First-principles data

| formula | space group | system | theory | remark | result |
|---|---|---|---|---|---|
| 4H-silicon carbide | - | substitutional titanium impurity at the silicon site complexed with a carbon-on-silicon antisite defect, most favourable atomic arrangement for each defect charge | HSE | not checked against measurements | relaxation volume in charge state 0 -5.1 Å3; formation energy sensitivity to equibiaxial tensile strain in the (001) plane for the defect with charge 0, ∂E_form/∂ε 84 meV/%; dE_f/dε for uniaxial stress ∥ [100] (ε > 0 in tension, q = 0, min. over orientations) 2 meV/%; dE_f/dε for uniaxial stress ∥ [100] (ε > 0 in tension, q = 0, max. over orientations) 50 meV/% |
| sapphire (alumina) | - | substitutional sodium impurity at the aluminum site, total magnetic moment 1 μB for q = -1 and 0 μB for q = -2 | r²SCAN | less sure for a partly filled level; such values missed their lab check | emission bandwidth at 0 K for electron capture by a center of charge -1 0.59 eV |
| the reaction HF* → F* + H* on Al-terminated RuAl(100) precovered with 14.9 F per nm² | - | 1.07 nm² cell | harmonic transition-state theory on rev-vdW-DF2 | this method missed its lab check on clean surfaces' barriers; the surface itself rearranges; the layer rearranges into a higher form than its reference, and a lower one may exist | lg(k_fwd/s⁻¹) at 200 °C 4.8; lg(k_fwd/s⁻¹) at 300 °C 5.9; lg(k_fwd/s⁻¹) at 400 °C 6.7; log10 kb (s⁻¹ per site, unit coverages) at 300 °C -1.6; decadic logarithm of the reactive sticking coefficient at 300 °C in the absence of blocking by the layer -6.0 |
| NH2/NH-terminated β-Si3N4(0001) (6.0 NH2 nm⁻², 6.0 NH nm⁻²) | - | reaction N-H* + Cu(acac)2 → N-Cu(acac)* + Hacac (first ligand exchange), 1.50 nm² surface cell | ωB97M-V//r2SCAN+rVV10 | r2SCAN+rVV10 missed its lab check on barriers; a higher saddle may lie on the way; the saddle covers only a later part of the step; the saddle covers only part of the step | reverse activation energy from the adsorbed products -0.03 eV |
| fluorinated w-ZnO(10-10) (11.9 F/nm²) | - | ligand transfer F* + SiHCl(CH3)2 → Cl* + SiHF(CH3)2, which hands Cl to a top Zn atom (originally bonded to 4 F and 1 O), 1.34 nm² surface cell | RPBE//r2SCAN+rVV10 | not checked against measurements; the surface is metastable, as it has a lower form | energy of the most stable bound configuration located relative to reactants at infinite separation -0.43 eV; ΔE_rxn from the most strongly bound state found to the separated products -0.32 eV |
| molybdenum monocarbide | P-6m2 | substitutional sodium impurity at the molybdenum site, rich limits from the elemental reference phases or the onset of spontaneous vacancy formation, neglecting secondary compound phases | PBEsol on r2SCAN geometries | not checked against measurements | defect formation energy of dissolved Na, Mo-rich chemical potentials, bulk Na reference 6.11 eV; defect formation energy of dissolved Na, C-rich chemical potentials, bulk Na reference 5.66 eV |
| H-passivated Si(111) surface with one H per top-layer Si | - | ordered monolayer of the alkene C8H3F5 (Si-H* + R-CH=CH2 → Si-CH2CH2R*, R = pentafluorophenyl), grafting density 3.91 molecules/nm², 2 per simulation cell | rev-vdW-DF2 | - | mean number of adsorbate–substrate bonds 1 per molecule; average length of the bonds between the molecule's carbon and surface silicon 1.92 Å |
| monoclinic ZrO2 | P21/c | F on O's site next to Ge on Zr's site, charge 0, spin 1/2, on the O site with 3 Zr at a mean 2.09 Å, about C1 symmetry, nucleus: Zr with 7 O at 2.06 to 2.28 Å, 3.74 Å from the atom with the most spin | HSE | this charge is never the stable one; the isotropic part is numerically unsure by about 3 MHz; the isotropic part lacks core polarization | ⁹¹Zr isotropic hyperfine coupling constant -3.85 MHz |
| interstitial H near the interface of Al2O3 on 4H-SiC(0001) | - | 5.1 Å into the 4H-SiC from interface 2, the C face, (000-1), of 4H-SiC against Al2O3, bonded to 1 C + 1 Si at charge +1, bonded to 3 Si at charge -1 | r²SCAN | one site in one model; the same calculation in HSE06 missed its lab check | (+1/-1) charge transition level above the VBM of 4H-SiC 1.35 eV |
| a-InGaZnO (In:Ga:Zn = 2:3:1) | - | Zn atom (bonded to 4 O; 3.23 Å from the defect) at an O vacancy with one H 2.6 Å away (charge -1; as H on metal; the missing O was bonded to 3 In; the metals nearest to the vacant site are In at 1.5 Å, In at 2.0 Å, In at 2.3 Å, Ga at 3.1 Å and Zn at 3.2 Å) | LAK on r2SCAN geometries | such values missed their lab check; a learned potential made the glass; metals trap two of the electrons, and in HSE06 such forms are almost never as stable as charge +1 | ⁶⁷Zn quadrupole coupling constant (C_Q) 27.1 MHz |
| amorphous indium gallium zinc oxide (In:Ga:Zn = 1:4:1 in atomic ratio) with interstitial oxygen | - | averaged over sites | HSE06 + transition-state theory with r2SCAN prefactors | a learned potential made the glass; not checked against measurements; it may sooner change its charge at some sites; a lower hop is often missed; leaves out hops that are too fast for the theory, which lowers the mean | log10 of the excess O²⁻ hopping rate in s⁻¹ over the lowest barrier, charge state -2, at 100 °C 0.5; log10 of the excess O²⁻ hopping rate in s⁻¹ over the lowest barrier, charge state -2, at 250 °C 4.0; log10 of the excess O²⁻ hopping rate in s⁻¹ over the lowest barrier, charge state -2, at 400 °C 6.0 |
| a-InGaZnO (In:Ga:Zn = 1:2:1) | - | O atom (neighbours Ga at 1.89 Å (which has 4 O), In at 2.23 Å (4 O), In at 2.26 Å (5 O), In at 2.46 Å (5 O); 3.45 Å from the defect) at an O vacancy holding one H (charge 0; as H on metal; the missing O was bonded to 2 In and 1 Ga; nearest metals Ga at 2.0 Å, In at 2.1 Å, In at 2.2 Å, In at 3.2 Å and Zn at 3.3 Å) | LAK on r2SCAN geometries | a learned potential made the glass; it may ionize in a larger cell; this form is never the stable one in HSE06 | s contribution to the local spin moment in the PAW sphere 0.019 electrons; p-electron spin moment of the atom within its PAW sphere 0.085 electrons |
| reaction IrCp(CO)2* → IrCp(CO)* + CO* on Ir(211) precovered with 7.7 CO per nm² | - | surface cell area 1.82 nm² | RPBE//rev-vdW-DF2 | an adsorbate's ring lies on the surface, and has nearly left its metal; an adsorbed state may be short-lived; the reactant is unbound in this method, so this means little | barrier height from the adsorbed reactant to the transition state 0.08 eV |
| zero-bias MIM junction of FE Hf0.5Zr0.5O2(001) (Pca2_1) with W(110) on both sides | - | 8 cation planes thick, ordered alloy, bcc W strained to fit the film, abrupt single-domain model, polarization counted from cubic fluorite, polarized from bottom to top, with one added H atom in the bottom electrode, one per 79 Å², neutral cell, planes counted from the interface that the polarization points away from | r2SCAN+rVV10 | not checked against measurements | Fermi-level density of states of cation layer 1 0.098 per eV per cation; Fermi-level density of states of cation layer 2 0.0057 per eV per cation; Fermi-level density of states of cation layer 3 0.00030 per eV per cation; Fermi-level density of states of cation layer 4 2.3e-05 per eV per cation; Fermi-level density of states of cation layer 5 5.1e-05 per eV per cation; Fermi-level density of states of cation layer 6 0.00061 per eV per cation |
| cubic yttrium oxide | Ia-3 | substitutional germanium impurity at the yttrium site complexed with a substitutional calcium impurity at the yttrium site, most favourable atomic arrangement for each defect charge | DD-r2SCAN | not checked against measurements | Ω_rel for q = +1 with EF at the valence-band maximum -6.5 Å3; relaxation volume of the defect with charge +1, electron chemical potential at the CBM -1.9 Å3 |
| the gas-phase protolysis MoO2BrI + HI → MoO2I2 + HBr | - | - | ωB97M-V//ωB97X-D3(BJ) | this method missed its lab check on transition metals' reaction enthalpies | H(products) − H(reactants) at 298 K 5.8 kJ mol⁻¹; Gibbs free energy of the products relative to the reactants at 100 °C and 1 bar 8.3 kJ mol⁻¹; Gibbs free energy of the products relative to the reactants at 200 °C and 1 bar 9.0 kJ mol⁻¹; Gibbs free energy of the products relative to the reactants at 300 °C and 1 bar 9.7 kJ mol⁻¹; Gibbs free energy of the products relative to the reactants at 400 °C and 1 bar 10.4 kJ mol⁻¹ |
| the reaction CoH(PF3)4* → Co(PF3)4* + H* on Si-terminated CoSi2(111) precovered with 6.1 Si per nm² | - | 1.49 nm² cell | r2SCAN+rVV10//rev-vdW-DF2 | the same calculation in rev-vdW-DF2 missed its lab check on clean surfaces' barriers; the surface itself rearranges; the barrier may be too low, as DFT didn't follow the whole path | reverse activation barrier from the separately adsorbed products 2.12 eV |
| amorphous In-Ga-Zn oxide (In:Ga:Zn = 1:3:6) | - | O atom (bonded to 1 In, 1 Ga and 2 Zn; 3.70 Å from the defect) at an O vacancy (charge +2; the missing O was bonded to 1 Ga and 2 Zn; nearest metals Zn at 2.3 Å, Zn at 2.4 Å, Zn at 2.9 Å, Ga at 3.0 Å and Ga at 3.1 Å) | HSE06 on r2SCAN geometries | such values missed their lab check; a learned potential made the glass; includes a lasting rearrangement of the glass; the sign means little, as η is near 1 | C_Q (e²qQ/h) of ¹⁷O 2.04 MHz |
| tungsten diselenide | - | Se knock-on, 2H stacking, CN = 3 (W), N = 150 atoms, T = 0 K, lattice from r2SCAN+rVV10, recoil tilted ~3° from [000-1], 128° from the vector to a bonded atom, impact parameter b = 0.2 Å for the W 4.9 Å downrange | r2SCAN molecular dynamics | - | maximum kinetic energy of any atom other than the PKA at a recoil energy of 20.6 eV 2.2 eV; maximum kinetic energy of any atom other than the PKA at a recoil energy of 24.8 eV 4.0 eV; maximum kinetic energy of any atom other than the PKA at a recoil energy of 29.7 eV 6.8 eV; maximum kinetic energy of any atom other than the PKA at a recoil energy of 35.7 eV 10.8 eV; maximum kinetic energy of any atom other than the PKA at a recoil energy of 42.8 eV 16.0 eV; maximum kinetic energy of any atom other than the PKA at a recoil energy of 46.9 eV 19.2 eV |
| amorphous In-Ga-O with In:Ga = 1:2 | - | In atom (with a share of the trapped electrons; neighbours O at 2.08, 2.15, 2.37 and 2.37 Å; nearest metal In at 2.86 Å; 4.79 Å from the defect) at interstitial H (charge -1; as a hydroxyl; nearest metals Ga at 2.5 Å, Ga at 2.5 Å, Ga at 2.5 Å, Ga at 2.6 Å and In at 2.8 Å) | r²SCAN | a learned potential made the glass; metals trap two of the electrons, and in HSE06 such forms are almost never as stable as charge +1; includes a lasting rearrangement of the glass | sphere-projected s population difference for the same atom (defective minus defect-free) 0.13 |
| gold | Fm-3m | Ir_Au at the 60° 1/2⟨110⟩ dislocation, b = 1/2⟨110⟩, ξ ∥ ⟨110⟩, (111) glide plane, defect repeated periodically every 8.7 Å along the line | r2SCAN on PBEsol geometries | this method missed its lab check in other metals | segregation energy to the dislocation, sign chosen so that positive means attraction 0.06 eV |
| fluorinated bixbyite In2O3(111) with 3.4 F/nm² | - | ligand transfer F* + SOCl2 → Cl* + SOFCl, which hands Cl to a top In atom (originally bonded to 3 O and 3 F), 1.78 nm² surface cell | HSE06-D3(BJ)//r2SCAN+rVV10 | not checked against measurements; the reagent may bind far more strongly at the surface's O | reactant adsorption energy before reaction (negative means binding) -0.95 eV |
| Ge(111), with one H on each top Ge atom | - | etch step (*Ge)2GeF2 + HF(g) + H2O(g) → (*Ge)GeF3 + *GeH + H2O(g) (HF breaking the Ge-Ge back bond, with H2O as the proton's relay; once the site has reacted with 1 HF), 1.25 nm² cell | HSE06-D3(BJ)//r2SCAN+rVV10 with a ωB97M-V cluster correction | not checked against measurements | co-adsorption energy of the two reactant molecules (negative if bound) -0.88 eV; E(separated products) − E(separated reactants) -0.10 eV; energy of the adsorbed products relative to the separated reactants -0.28 eV; energy required to desorb the volatile reaction product 0.18 eV |
| the reaction SiH4* + I* → SiH3* + HI* on Mo(321) precovered with 6.3 I per nm² | - | 1.11 nm² cell | r2SCAN+rVV10//rev-vdW-DF2 | not checked against measurements; an adsorbed state may be short-lived; it may split as it lands | reaction energy E_rxn, non-interacting separate adsorbates 0.73 eV |
| Mo2C | Pbcn | interstitial Cl, under 1 bar of Cl2, if no compound forms | RPBE on rescaled r2SCAN geometries | not checked against measurements; the lowest interstitial has a host atom off its site, which may take a high barrier to reach; in the undisturbed crystal it would dissolve less, bind to vacancies more strongly and perhaps move faster | base-10 logarithm of the solid solubility of chlorine at 100 °C in atoms per matrix atom -77.7; base-10 logarithm of the solid solubility of chlorine at 400 °C in atoms per matrix atom -45.4; base-10 logarithm of the solid solubility of chlorine at 800 °C in atoms per matrix atom -30.3 |
| SnO2(110) (rutile, clean surface) | - | F atom (in F5Mo; bonded to Mo; F-Mo 1.82 Å; one of 3 alike) of reacted MoF6 (split into F5Mo (on O and Sn) and F (on Sn)), surface coverage 0.78 nm⁻² | r2SCAN+rVV10 | other products may be lower | height z (z = 0 at the top heavy atom of the adsorbate-free surface) 1.6 Å |
| amorphous Ga-Zn-O with Ga:Zn = 2:1 | - | Ga atom (bonded to 3 O and 1 H; to 4 O without the defect; 1.69 Å from the defect) at interstitial H (charge -1; as H on metal; nearest metals Zn at 1.7 Å, Ga at 1.7 Å, Ga at 3.2 Å, Ga at 3.3 Å and Ga at 3.4 Å) | r²SCAN | such values missed their lab check; a learned potential made the glass; usually not the lowest form at this charge; includes a lasting rearrangement of the glass | ⁷¹Ga C_Q 24.6 MHz; EFG asymmetry parameter η 0.55 |
| MnCl2 (10-14) | - | reaction Mn* + 2 Cl* + NMe3(g) → Mn vacancy + MnCl2(NMe3)(g) at a top Mn atom (originally bonded to 5 Cl), 1.58 nm² surface cell | rev-vdW-DF2//r2SCAN+rVV10 | not checked against measurements | overall reaction energy, normalized per atom removed 1.23 eV |
| nickel monoaluminide | Pm-3m | vacancy-assisted antimony migration, starting from Sb_Ni + V_Ni, lowest-energy pair with Sb moved to the Al site | PBEsol on r2SCAN geometries | not checked against measurements; may not be converged with the cell's size; the host rearranges differently round the pair and the lone vacancy | solute–vacancy binding energy (positive = attractive) 0.64 eV |
| clean (100)-oriented MgO surface | - | Si atom (bonded to 2 H and 2 I, and to O of the surface) of intact adsorbed SiH2I2, surface coverage 0.71 nm⁻² | r2SCAN+rVV10 | - | Si-H bond distance 1.50 Å; Si-I bond distance 2.64 Å; bond length between adsorbate Si and surface O 1.69 Å; height z (z = 0 at the top heavy atom of the adsorbate-free surface) 2.0 Å |
| gas-phase reaction MoOCl4 + Si(OH)(CH3)(OSiH3)2 → Mo(OSi(CH3)(OSiH3)2)(OH)Cl4 | - | second reactant: a molecular model of a silanol beside a methyl; surface modeled: a low-k organosilicate | ωB97X-D3(BJ) | - | separation in the product of the hydrogen and oxygen atoms whose bond was cleaved 4.11 Å |
| wurtzite aluminum nitride | P63mc | substitutional yttrium impurity at the aluminum site complexed with a substitutional oxygen impurity at the nitrogen site, charge -1, atom: Y with 4 N at 2.17 to 2.88 Å and 1 O at 2.18 Å, part of the defect | r²SCAN | - | ground-state partial charge on yttrium from Bader analysis 1.83 e |